DFT results

tetragonal PbS2 (#140) was studied in r²SCAN+rVV10 (remark: without spin-orbit coupling), where its calculated band gap equals 0.18 eV.

Within r²SCANh, Pb15TaTe24 (P1) is found to have a maximum local moment m_max of 0.52 Bohr magnetons and a net magnetization of 0.01 T.